First-principles data

With TASK, we obtain for an O vacancy near the interface of HfO2 on Ga-terminated GaAs(001) (3.5 Å into the amorphous HfO2 from interface 2, the lower cation-terminated (001) face of GaAs against HfO2, at a site bonded to 2 Hf) (remark: one site in one model; one charge is only metastable; the glass itself may hold the carrier; includes a wider rearrangement of the stack; the defect moves or rebonds away from this site; a lower structure may be missing; the same calculation in HSE06 missed its lab check) a defect transition level (+2/0) above E_V of GaAs of 2.44 eV. Calculations on a near-interfacial As vacancy in the Al2O3/GaAs(001) heterostructure (Ga-terminated substrate) (1.7 Å from interface 1 toward the GaAs bulk, top cation-terminated (001) GaAs/Al2O3 boundary, bonds to 4 Ga) with HISS (remark: one site in one model; a metastable level in HSE06; the defect moves or rebonds away from this site; the same calculation in HSE06 missed its lab check) yield a defect transition level (-2/-3) above E_V of GaAs of 0.67 eV.